First-principles data

Formula & Space group & Method & Result \\
\hline
Li4CrO2F3 & P21/m & r2SCAN+rVV10 & density 3.41 g/cm³; energy above competing phases 42 meV/atom; cohesive energy 4.72 eV/atom \\
TlB2F7 & P31 & a fit to the RPA's screening (on r2SCAN's bands) & inverse range of the screening 1.35 Å⁻¹ \\